First-principles data

tetragonal Ca2Cu2In (P4/mbm, no. 127) / GGA-PBE / E_f: -0.24 eV per atom
orthorhombic O4PtTi (Imma, no. 74) / HSE / E_f: -1.68 eV per atom
rhombohedral potassium magnesium carbonate (K2Mg(CO3)2) (R-3m, no. 166) / HSE / E_f: -1.96 eV per atom
tetragonal In2IrTh6 (I4/m, no. 87) / GGA-PBE / E_f: -0.32 eV per atom